First-principles data

According to r2SCAN, Zn2SeO (P-4m2) has a shear modulus (Hill average) of 34.14 GPa, a Young's modulus (Hill average) of 91.58 GPa, an elastic constant C11 of 164.2 GPa, an elastic constant C12 of 70.26 GPa and an elastic constant C13 of 79.20 GPa.